Simulation summary

Crystal	Symmetry	System	Theory	Remark	Result
In6GaSb7	R3m	+0.8% biaxial strain in the (0001) plane	revPBE	doubtful	density of electronic states g(E) within roughly 0.4 eV on either side of the Fermi level 0.045 states/eV per atom
ordered In0.25Ga0.75Te	#156	uniaxially strained by +1% along [1-100]	PBE0@PBE	-	calculated minimum vertical band gap 1.370 eV
SnSi2Ge3	Imm2	-	optB88-vdW	-	bulk modulus 60 GPa
Li16Nb2N8O	#148	+1.5% (11-20) biaxial strain	r2SCAN+rVV10	-	calculated bandgap energy 3.85 eV